Computed values

crystal  symmetry  system  method  remark  result
amorphous SiO2 with 4.1 OH per nm²  -  band of the symmetric Si-O stretch of OH bonded to Si (one mode per cell) at the reacting site after the step O-H* + SiMe3Cl → O-SiMe3* + HCl, 1.5 nm² cell  r²SCAN+rVV10  one small patch, and a learned potential made the glass; the product may have lower forms  bond length averaged over the stretching bonds 1.623 Å; interatomic force constant along the bond axis, from the Cartesian Hessian 26.7 eV/Å²; share of the assigned vibration in the band 64 %
gaseous TiCp(NMe2)  -  name: (cyclopentadienyl)(dimethylamido)titanium  G0W0@ωB97X-D3(BJ)//ωB97X-D3(BJ)  not checked against measurements  ionization energy of occupied level 19, counted from the highest, degenerate levels grouped 26.7 eV; ionization energy of occupied level 20, counted from the highest, degenerate levels grouped 26.8 eV
lone Mn atom adsorbed on Mo(110) with both in-plane lattice constants expanded by 3%  -  -  transition-state theory on r²SCAN+rVV10  not checked against measurements  hopping rate per path in the easiest direction at 25 °C 5.9e+07 s⁻¹; hopping rate per path in the easiest direction at 100 °C 4.9e+08 s⁻¹; hopping rate per path in the easiest direction at 250 °C 5.4e+09 s⁻¹; hopping rate per path in the easiest direction at 400 °C 2.1e+10 s⁻¹
Co substituted for Si at the coincidence interface of tetragonal WSi2(110) and the Si-terminated 3C-SiC(111) surface  -  one impurity atom per 0.71 nm², near-coincidence match of 4:9 surface cells, in-plane rotation 0.2°, misfit accommodated by straining SiC -1.7% and -2.5%  RPBE  the same calculation in r2SCAN missed its lab check; an idealized interface, with no sites tried inside the SiC  solute-induced change in the work of separation per solute atom in the Rice-Wang model, solute on the WSi2 side after fracture (negative = embrittling) -0.31 eV
amorphous In-Ga mixed oxide with a molar In-to-Ga ratio of 1:5  -  O atom (bonded to 3 Ga; 3.44 Å from the defect) at an O vacancy holding one H (charge -1; as H on metal; the missing O was bonded to 1 In and 2 Ga; nearest metals Ga at 1.6 Å, Ga at 2.0 Å, In at 2.2 Å, Ga at 3.3 Å and Ga at 3.3 Å)  LAK on r²SCAN geometries  such values missed their lab check; a learned potential made the glass; metals trap two of the electrons, and in HSE06 such forms are almost never as stable as charge +1  nuclear quadrupole coupling constant C_Q of ¹⁷O 5.69 MHz
Al8As7Sb  F-43m  Ge_Sb defect, ordered alloy  DD-RSH-CAM  this method missed its lab check  upper limit of the stable charge-state range 0.00 e; lower limit of the stable charge states -1 e
amorphous Ga-Zn oxide (Ga:Zn = 5:1)  -  O atom (bonded to 3 Ga; 3.00 Å from the defect) at an O vacancy with one H 2.4 Å away (charge -1; as H on metal; the missing O was bonded to 3 Ga; the metals nearest to the vacant site are Ga at 1.5 Å, Ga at 1.7 Å, Ga at 2.1 Å, Ga at 3.1 Å and Zn at 3.4 Å)  r2SCAN meta-GGA  such values missed their lab check; a learned potential made the glass; metals trap two of the electrons  nuclear quadrupole coupling constant C_Q of ¹⁷O 5.18 MHz; EFG asymmetry parameter η 0.17
amorphous In3GaZn2O8 with an amorphous HfO2 overlayer  -  O atom (bonded to 1 H at 0.99 Å, 1 Zn at 2.13 Å, 1 Hf at 2.20 Å and 1 In at 2.37 Å; bonded to the added H; 0.6 Å into the amorphous In3GaZn2O8 from the interface) at an O vacancy with added H (charge +3; 1.1 Å into the amorphous In3GaZn2O8 from the interface) in a stack  PBEsol ΔSCF on HSE06 geometries  atoms' shifts narrowly missed their lab check; one small model of the interface; includes a wider rearrangement of the stack; atoms move off their sites; the passivant doesn't stay bonded at the defect  ΔBE(O 1s) vs. the interior mean of defect-free amorphous In3GaZn2O8 1.70 eV; O 1s initial-state shift with respect to the average binding energy in the interior of the amorphous In3GaZn2O8 without the defect 1.23 eV; O 1s CLS, screening part (ref. mean line inside defect-free a-In3GaZn2O8) 0.47 eV
aqueous-phase reaction of OH⁻ with GeH2(GeH3)-GeH3 (Ge cluster model) that breaks the Ge-Ge bond  -  cluster-continuum, 1 added explicit waters, etchant at 1 M, direct pathway without adduct intermediate  ωB97M-V/SMD//B3LYP-D4  this method missed its lab check; with so few waters the barrier may be far off; ωB97M-V's barriers for Ge and SiGe are far above those from measured etch rates  Gibbs free energy of activation ΔG‡ at 25 °C for the greatest climb from the reactants or any previously reached minimum 91.3 kJ/mol; log10 of the per-bond transition state theory rate in s⁻¹ at 25 °C in 1 M etchant -3.2; Eyring log(k2/M⁻¹ s⁻¹) per bond at 25 °C and infinite dilution -3.2
free-standing wurtzite (P6_3mc) GaN(0001) slab with 3 cation layers  -  (2×2) cell, OH⁻(ads) on the (+) face, H⁺(ads) on the (−) face, 3 of each per 35 Å²  r²SCAN on r²SCAN+rVV10 geometries  not checked against measurements; sensitive to the arrangement of H  vacuum level on the side the polarization points toward minus that on the opposite side 0.64 eV
borosilicate glass with an atomic ratio B:Si = 4:15 (modeled as Si30B8O72)  -  reaction Si-O + HCl → Si-Cl + H-O of one molecule with one Si-O bond, for one 1.62 Å bond taken as typical, leaving O linking 2 Si at 151°, attacked Si 4-fold coordinated by O, before uptake of the gas molecule  r²SCAN+rVV10  the glass is a bond-switching model  net Bader charge of the silicon atom under attack 3.26 e; net atomic charge of the leaving O from Bader analysis -1.64 e
hydroxylated alpha-Al2O3 (0001) surface with 15.3 bridging OH groups per square nanometre  -  reaction O-H* + MnCp2 → O-Mn(C5H5)* + CpH (first ligand exchange), surface cell area 1.37 nm²  RPBE//r²SCAN+rVV10  r2SCAN+rVV10 missed its lab check on barriers; a higher saddle may lie on the way; a spin crossing wasn't calculated; the saddle covers only a later part of the step; the saddle covers only part of the step  Ea,rev (from adsorbed products) 0.31 eV
non-crystalline In–Ga–Zn oxide with [In]:[Ga]:[Zn] = 2:1:3  -  O atom (bonded to 1 In, 1 Ga and 2 Zn; 2.72 Å from the defect) at an O vacancy (charge 0; the missing O was bonded to 2 In, 1 Ga and 1 Zn; nearest metals In at 2.3 Å, In at 2.4 Å, Zn at 2.5 Å, Ga at 3.0 Å and Zn at 3.2 Å)  r2SCAN meta-GGA  such values missed their lab check; a learned potential made the glass; the sign means little, as η is near 1  nuclear quadrupole coupling constant C_Q of ¹⁷O -2.49 MHz; EFG asymmetry parameter η 0.93
a bilayer of α-In2Se3-type In2Te3 (fourfold side up) on α-In2Se3-type In2Te3 (fourfold side down) in AbBcA AbCcA stacking  -  sites lettered from the bottom, anions in capitals  optB86b-vdW  not checked against measurements; a layer's own planes slip at some shifts, so it may keep its form only by symmetry; sensitive to the choice of valence shells  energy above the AbBcA BcAaB stacking 168.06 meV per unit cell; interlayer distance between facing atomic planes 4.050 Å
the reaction Ir(cod)Cp(g) + 69/2 O3(g) → Ir(s) + 13 CO2(g) + 69/2 O2(g) + 17/2 H2O(g)  -  cod: 1,5-cyclooctadiene  rev-vdW-DF2  this method missed its lab check, putting depositions too far uphill  reaction energy (electronic) -117.51 eV; Gibbs reaction energy at 200 °C, all gases at 1 bar each -131.35 eV; Gibbs reaction energy at 300 °C, all gases at 1 bar each -134.37 eV; Gibbs reaction energy at 400 °C, all gases at 1 bar each -137.30 eV
TiCl4→SiCl4→H2 thermal ALD of TiSi2 on Si/Ti-terminated C54 TiSi2(131) (a < b < c)  -  doses: 10 Pa for 2 s then 100 Pa for 10 s then 100 Pa for 10 s, with 5 s purges  a mean-field microkinetic model on r²SCAN+rVV10//rev-vdW-DF2 (worse than guessing on published processes)  this model missed its lab check; some by-products' volatility is assumed; no growth of TiSi2; that may be false, as this functional puts deposition too far uphill  net Si GPC at 100 °C 0.0077 atoms/nm²; net Ti GPC at 100 °C 0.00 atoms/nm²; net Si GPC at 300 °C 0.00 atoms/nm²; net Ti GPC at 300 °C 0.00 atoms/nm²
gas-phase abstraction pathway from Ta(CH3)3Cl2 + H to Ta(CH2)(CH3)2Cl2 + H2  -  -  PBE0-D3(BJ)//ωB97X-D3(BJ)  the same calculation in ωB97M-V missed its lab check on transition metals' reaction enthalpies  ΔH of reaction at 298 K -22.7 kJ/mol
OH adsorbate on a bare diamond(100) slab, symmetric (2×1) dimer reconstruction  -  coverage 0.99 × 10¹⁴ cm⁻², molecular state  r²SCAN+rVV10  -  shortest bond from adsorbate O to surface C 1.40 Å; largest change in O-H bond length on adsorption -0.007 Å
zincblende indium monophosphide  -  (v_P–N_P) defect complex, charge +3, atom: P with 4 In at 2.53 to 2.61 Å, 4.1 Å from the defect  HSE06 ΔSCF on r²SCAN geometries  such values missed their lab check, which had only other elements; one k-point can split like atoms by about 0.3 eV  P 2p core-level binding energy shift from the defect-free crystal 0.84 eV
(2×2)-O/Ru(0001) (0.25 ML, hcp hollow)  -  Hf atom (bonded to 4 N, and to O of the surface) of intact adsorbed Hf(NEtMe)4, coverage = 0.57/nm2  RPBE ΔSCF on r²SCAN+rVV10 geometries  its lab check passed, but had no case like this; its calibration, in a metal, may not carry over; less sure for a transition metal in a compound  BE(Hf 4f7/2) relative to the Fermi edge with single-line experimental calibration 15.53 eV
zinc-blende GaAs  F-43m  Ga on As's site next to Ga on As's site, charge +1, spin 1/2, about Cs symmetry, nucleus: As with 4 Ga at 2.45 to 2.47 Å, 3.39 Å from the atom with the most spin, mean of 2 alike  HSE06 hybrid DFT  the ground state is unsure  ⁷⁵As NQCC 47.7 MHz; EFG asymmetry parameter η 0.64; Voronoi atomic spin population ρ 0.060 electrons; s-projected spin magnetization within the atom's PAW sphere 0.003 electrons; p-orbital spin population in the atom's PAW sphere 0.032 electrons; d-projected spin magnetization within the atom's PAW sphere 0.001 electrons
cubic BN (F-43m) with Si on 3.12% of the N sites (2.7×10²¹ cm⁻³)  -  periodic array of neutral dopants, at the undoped r2SCAN lattice, site symmetry 3m, no spin-orbit coupling  LAK on r²SCAN geometries  not checked against measurements; another form is close in energy, and other methods may prefer it; one dopant per cell can't show mixed charge states  number of free charge carriers in the host bands per impurity atom 0.00
stannic sulfide  P-3m1  1T, uniaxial stress, tensile along [0001], other stress components fully relaxed  r²SCAN+rVV10  -  transverse strain perpendicular to the loading direction and to [2-1-10] at 1% tensile strain -0.1 %; transverse strain perpendicular to the loading direction and to [2-1-10] at 2.5% tensile strain -0.1 %; transverse strain perpendicular to the loading direction and to [2-1-10] at 5% tensile strain -0.2 %; transverse strain perpendicular to the loading direction and to [2-1-10] at 7.5% tensile strain -0.3 %; transverse strain perpendicular to the loading direction and to [2-1-10] at 8.8% tensile strain -0.3 %; transverse strain perpendicular to the loading direction and to [2-1-10] at 9.4% tensile strain -0.3 %
gaseous SeMe(tBu)  -  name: (tert-butyl)(methyl)selenium  ωB97M-V without VV10//ωB97X-D3(BJ)  -  dipole moment μ 1.46 D